DFT results

CH2C(C)CH adsorbed on the Si-terminated (112) surface of tetragonal MoSi2
functional: optB88-vdW//rev-vdW-DF2
remark: the same calculation in rev-vdW-DF2 missed its lab check; the surface itself rearranges
energy of formation from CH4(g) and H2(g): 4.13 eV

bare CoSi2(111), ending in a Si-Co-Si trilayer, surface Co atom (bonded to 7 Si, and to Si of the adsorbate; 0.5 Å below the adsorbate-free surface's top heavy atom) beside intact adsorbed SiF2, coverage 0.91 per nm²
functional: r2SCAN ΔSCF on r2SCAN+rVV10 geometries
remark: its lab check passed, but had no case like this
ΔEB(Co 2p3/2) relative to the substrate line: 0.03 eV
initial-state contribution to the Co 2p3/2 core-level shift relative to the substrate peak: 0.15 eV
final-state component of the Co 2p3/2 CLS (referenced to the substrate line): -0.12 eV

amorphous indium gallium oxide (1:1 In:Ga) with one O replaced by N, O site, d(Ga–O) = 1.84, 1.85 Å and d(In–O) = 2.18 Å in the defect-free cell
functional: HSE06
remark: a learned potential made the glass; not checked against measurements, and a related check on crystals missed; a single hole may be bound too weakly; one site in one model
effective correlation energy U_eff: 0.49 eV

otherwise H-terminated Si0.75Ge0.25(001)-(2×1), coherently strained to Si (−1.0% strain), reaction Ge2H6(g) → GeH3* + GeH3* (dissociative adsorption) at the two atoms of one dimer (bare Ge and bare Ge), lateral cell area of 2.36 nm²
functional: RPBE//r2SCAN+rVV10
remark: r2SCAN+rVV10 missed its lab check on barriers; one random arrangement of the alloy; other bonds change too; the product isn't quite the equation's
reverse reaction barrier: 0.83 eV

the reaction SiHCl* → SiCl* + H* on Si-terminated NiSi2(111)
functional: rev-vdW-DF2
remark: not checked against measurements
ΔE_rxn (species adsorbed separately): 0.02 eV

reaction BF2Br(g) + e⁻ → BFBr(g) + F⁻(g)
functional: B2GP-PLYP-D3(BJ)//ωB97X-D3(BJ)
remark: not checked against measurements
thermochemical threshold Eth(0 K): 3.76 eV

GaN, germanium–oxygen defect pair (Ge_Ga–O_N), charge 0, atom: Ge with 3 N at 1.99 to 2.00 Å, part of the defect
functional: r2SCAN
ground-state partial charge on germanium from Bader analysis: 1.09 e

H-covered 4H-SiC(0001), reaction SiH2Cl2(g) + H* → SiH2Cl* + HCl(g) (exchange with a surface group; the two bonds swap partners) at a surface Si atom, 0.98 nm² cell
functional: rev-vdW-DF2//r2SCAN+rVV10
remark: not checked against measurements
binding energy before reaction (negative if bound): -0.20 eV
ΔE_rxn from the separated reactants to the separated products: 1.04 eV
energy of reaction from isolated reactants to adsorbed products, before any product desorbs: 0.83 eV
energy required to desorb the gaseous product: 0.21 eV